DFT results

polar Pca2₁ ZrO2 containing In on 6.25% of cation sites together with compensating O-site vacancies on 1.56% of O sites, clamped to the polar phase's (001) plane at 0% biaxial strain, in its own lowest orientation, one quasi-random Zr30In2O63 cell
functional: HSE06 on r2SCAN+rVV10 geometries
remark: not checked against measurements
top of the occupied states relative to that of the polar orthorhombic Pca2_1 film, anion-aligned: 0.00 eV
ΔE_CBM vs polar Pca21 film (anion alignment): 0.00 eV

amorphous oxide with a metal composition of In:Ga:Zn = 3:2:1, In atom (with a share of the trapped electrons; neighbours O at 2.12, 2.18, 2.26 and 2.45 Å; nearest metal Ga at 3.10 Å; 1.76 Å from the defect) at an O vacancy (charge 0; the missing O was bonded to 2 In and 1 Ga; nearest metals In at 1.5 Å, In at 1.8 Å, Ga at 2.2 Å, In at 3.6 Å and Ga at 3.7 Å)
functional: HSE06 ΔSCF on r2SCAN geometries
remark: not checked against measurements; a learned potential made the glass; the structure isn't a minimum in HSE06
In 3d core-level binding energy shift relative to the In average in the defect-free film: -0.28 eV

the reaction cyclo[C(CH3)(NCH3)N(CH3)Si]* → SiN(C(CH3)(NCH3))(CH3)* on Ni(111)
functional: harmonic transition-state theory on optB88-vdW//rev-vdW-DF2
remark: the same calculation in rev-vdW-DF2 missed its lab check on barriers; a bond is so stretched that an adsorbate may be little more than its pieces; the saddle has no imaginary mode on a rigid slab
log10(kf/s⁻¹) at 200 °C: 12.1
log10(kf/s⁻¹) at 300 °C: 12.2
log10(kf/s⁻¹) at 400 °C: 12.2

4H-SiC(0001), with one OH on each top Si atom, reaction O-H* + AlMe3 → O-AlMe2* + CH4 (first ligand exchange), 0.98 nm² cell
functional: r2SCAN+rVV10
remark: on the hexagonally stacked one of this polytype's two terraces
saddle-point distance R(H···C) of the bond formed in the reaction: 1.34 Å
saddle-point distance R(Al···O) of the bond formed in the reaction: 2.94 Å
TS bond length of the scissile O-H bond: 1.28 Å
TS bond length of the scissile Al-C bond: 2.13 Å
lower bound for the imaginary frequency ν‡ at the saddle point: 933 cm-1

adsorbed Ru(CO)2 on Ru(0001) with preadsorbed O at 11.8 atoms/nm², 1.02 nm² cell
functional: RPBE//rev-vdW-DF2
remark: the same calculation in rev-vdW-DF2 missed its lab check on clean surfaces; a ligand is bound by another atom than usual
change in E_ads with respect to the pristine surface (positive = less strongly bound): 0.98 eV

the reaction SiH3Cl* → SiH2Cl* + H* on Co/Si-terminated CoSi(100) precovered with 1.3 iPr-amd per nm², 1.56 nm² cell, iPr-amd: N,N'-diisopropylacetamidinate
functional: optB88-vdW//rev-vdW-DF2
remark: the same calculation in rev-vdW-DF2 missed its lab check on clean surfaces' barriers
reverse activation barrier from the separately adsorbed products: 0.45 eV
transition-state level on the energy profile, with the gas-phase reactant as zero: -1.32 eV

non-crystalline In2O3, In atom (neighbours O at 2.10, 2.11, 2.14, 2.16 and 2.25 Å; nearest metal In at 3.23 Å; 2.61 Å from the defect) at interstitial H (charge +1; as a hydroxyl; nearest metals In at 2.6 Å, In at 2.7 Å, In at 2.7 Å, In at 2.9 Å and In at 2.9 Å)
functional: LAK on r2SCAN geometries
remark: such values missed their lab check, which had only other elements; a learned potential made the glass
¹¹⁵In quadrupolar coupling constant C_Q: -200 MHz
asymmetry ηQ of the quadrupole coupling tensor: 0.82

o-phase Hf0.5Zr0.5O2(100) on an amorphous SiO2 layer, O vacancy with added Cl (charge +1; 0.1 Å into the amorphous SiO2 from the interface; nearest its centre are Cl at 0.0 Å, Hf at 2.5 Å and Zr at 2.5 Å) in a stack
functional: PBEsol on HSE06 geometries
remark: atoms' shifts narrowly missed their lab check; one small model of the interface; the alloy is an ordered stand-in
defect-induced initial-state O 1s core-level shift for one atom 3.6 Å from the defect center: 0.47 eV
initial-state O 1s BE shift due to the defect for the atom with the lower of 2 distinct values 3.7 Å from its center: 0.15 eV
change in O 1s binding energy on introducing the defect (initial-state model, single atom, higher in value of 2 kinds of site 3.7 Å from the defect centre): 0.22 eV